DFT results

According to r2SCAN+rVV10, a (311)-oriented ordered Ga0.25Al0.75Sb surface in P-43m has a surface energy σ of 0.84 J/m^2.
According to r2SCAN+rVV10, the (010) surface of Ir2GeTe in Pmc21 has a surface energy σ of 0.41 J/m^2.
According to DFT-PBEsol, the (110) surface of Cs7Ag4 in C2/m has a surface energy σ of 0.12 J/m^2.
At the DFT (r2SCAN) level, the (212) surface of LiInSn2 in P4/mmm shows a surface energy σ of 0.38 J/m^2.
At the DFT (r2SCAN) level, a (010)-oriented LiHf2N3 surface in Immm shows a surface energy σ of 1.36 J/m^2.
At the DFT (r2SCAN) level, a (11-1)-oriented Ca2AlSbO6 surface in P21/c shows a surface energy σ of 1.52 J/m^2.
At the r2SCAN+rVV10 level, a (001) slab of Y2Ge2O7 (yttrium pyrogermanate) in P43212 shows a surface energy σ of 1.36 J/m^2.
At the r2SCAN+rVV10 level, the (31-42) surface of Cs3AsTe3 in R3m (remark: may be polar) shows a surface energy σ of 0.31 J/m^2.